| Compound | Space group | Case | observed | Method | Remark | Result |
|---|---|---|---|---|---|---|
| antifluorite K2ReBr6 | - | - | - | AM05 | not the ground state | max. atomic spin moment m_s 1.892 Bohr magnetons |
| CoCu3Al5 | P2/m, no. 10 | at 2 GPa | - | PBEsol | doubtful | max. atomic spin moment m_s 0.472 Bohr magnetons |
| olivine LiMnPO4 | - | +1.5% uniaxial strain along [001] | unstrained LiMnPO4 (olivine, Pnma): ordered moment 5.2 μB (for Mn, neutron diffraction) | r2SCAN | not the ground state | max. atomic spin moment m_s 4.576 Bohr magnetons |
| KFeTe2 | C2/c, no. 15 | +3% biaxial strain in the (010) plane | - | PBEsol | - | max. atomic spin moment m_s 2.919 Bohr magnetons |
| NiO | R-3m | -1.5% biaxial strain in the (0001) plane | unstrained NiO (rhombohedral, R-3m): ordered moment 2 μB (for Ni, neutron diffraction) | AM05+U | - | max. atomic spin moment m_s 1.665 Bohr magnetons |
| Ba2FeTaO6 | Fm-3m | - | - | PBE+U | - | max. atomic spin moment m_s 4.300 Bohr magnetons |
| MnGeS2 | C2/m | - | - | PBE | - | max. atomic spin moment m_s 4.197 Bohr magnetons |
| Ba2CuS3 | P-6 | at 6 GPa | - | PBE | - | max. atomic spin moment m_s 0.289 Bohr magnetons |
| Zn2NiO3 | P-3m1, no. 164 | - | - | PBE+U | - | max. atomic spin moment m_s 1.772 Bohr magnetons |
| Co3In4Ga3 | Im-3m, no. 229 | - | - | PBE | - | max. atomic spin moment m_s 0.690 Bohr magnetons |
| Rb2MnSn2O6 | C222_1, no. 20 | - | - | r2SCAN | - | max. atomic spin moment m_s 4.460 Bohr magnetons |
| HfNbTi2O8 | C222 | - | - | PBE | - | max. atomic spin moment m_s 0.334 Bohr magnetons |
| RbAgCrF6 | Imma, no. 74 | - | - | r2SCAN | - | max. atomic spin moment m_s 2.710 Bohr magnetons |
| SbVS4 | P-6m2, no. 187 | on the lattice of SbNbS4 | - | HSE06 | - | max. atomic spin moment m_s 1.321 Bohr magnetons |
| CoNiZn2O4 | C2/m, no. 12 | - | - | r2SCAN | - | max. atomic spin moment m_s 2.660 Bohr magnetons |
| Sr2Ni7Cd3O14 | C2/m, no. 12 | - | - | PBE+U | - | max. atomic spin moment m_s 1.300 Bohr magnetons |
| HfTi2VO8 | Cmmm, no. 65 | -0.8% biaxial strain in the (010) plane | - | LDA | - | max. atomic spin moment m_s 0.795 Bohr magnetons; E(ε) − E(0) 3.020 meV atom⁻¹; mean in-plane normal stress in the tension-positive convention -5.506 GPa |
| Pt7Rh3 | P3m1, no. 156 | - | - | PBE | doubtful | max. atomic spin moment m_s 0.041 Bohr magnetons |
| Sr5Mn2SbO10 | I4/mmm | - | - | r2SCAN | - | max. atomic spin moment m_s 3.350 Bohr magnetons |
| VWO5 | Cc | - | - | HSEsol | - | max. atomic spin moment m_s 1.050 Bohr magnetons |
| BaSr2Ru3O9 | Cmmm, no. 65 | -3% biaxial strain in the (100) plane | - | PBE | doubtful | max. atomic spin moment m_s 1.241 Bohr magnetons |
| NiAs-type MnSe | P6_3/mmc, no. 194 | +2% biaxial strain in the (0001) plane | - | PBE | - | max. atomic spin moment m_s 3.975 Bohr magnetons; E(ε) − E(0) 4.394 meV atom⁻¹; mean in-plane normal stress in the tension-positive convention 2.119 GPa |
| BaSrNiWO6 | F-43m, no. 216 | +1.6% uniaxial strain along [001] | - | r2SCAN | - | max. atomic spin moment m_s 1.697 Bohr magnetons; E(ε) − E(0) 1.618 meV atom⁻¹; uniaxial stress (+ tensile, − compressive) 2.636 GPa |
| Sr2FeAs2O8 | C2/m | - | - | PBE+U | - | max. atomic spin moment m_s 3.750 Bohr magnetons |